DFT results

r2SCAN predicts that the C-H pair (interstitial C and interstitial H) in Mo (Im-3m) (108-site supercell) (remark: not checked against measurements; the interaction reaches far, so further shells and periodic images may matter; only an order of magnitude, with no vibrational entropy) has a base-10 logarithm of the mass-action constant for pair formation at 100 °C (dilute solution, concentrations per host atom) of 1.8 and a base-10 logarithm of the mass-action constant for pair formation at 400 °C (dilute solution, concentrations per host atom) of 1.3.

r2SCAN gives interstitial H paired with Cl sitting off-centre in the Ru vacancy in ruthenium metal (P6<sub>3</sub>/mmc, hexagonal) (supercell with 96 lattice sites) (remark: not checked against measurements; may include binding to the vacancy beside Cl; only an order of magnitude, with no vibrational entropy) a base-10 logarithm of the mass-action constant for pair formation at 100 °C (dilute solution, concentrations per host atom) of 4.9 and a base-10 logarithm of the mass-action constant for pair formation at 400 °C (dilute solution, concentrations per host atom) of 3.0.

RPBE on rescaled r²SCAN geometries gives a pair of substitutional Ta and S atoms on the Cu sublattice of copper (Fm-3m, cubic) (supercell with 108 lattice sites) (remark: not checked against measurements; the interaction reaches far, so further shells and periodic images may matter; only an order of magnitude, with no vibrational entropy) a base-10 logarithm of the mass-action constant for pair formation at 100 °C (dilute solution, concentrations per host atom) of 5.0 and a base-10 logarithm of the mass-action constant for pair formation at 400 °C (dilute solution, concentrations per host atom) of 3.3.